Calculated properties

According to LDA, YGaN2 (Pmc21) has a harmonic average of the effective mass of holes over crystal directions of 0.969 m₀.